First-principles data

Formula  Symmetry  Theory  Modulus of rigidity (Hill average) [GPa]  Modulus of elasticity (Hill average) [GPa]  Hill-averaged Poisson ratio  Longitudinal sound velocity v$_{l}$ (polycrystalline) [km s⁻¹]  Speed of sound (shear waves, polycrystal) [km s⁻¹]  Elastic-constant Debye temperature T$_{D}$ [K]
CrFeO$_{3}$  R3c  rigid-ion Morse (force field)  114.2  294.7  0.290  8.488  4.620  720.2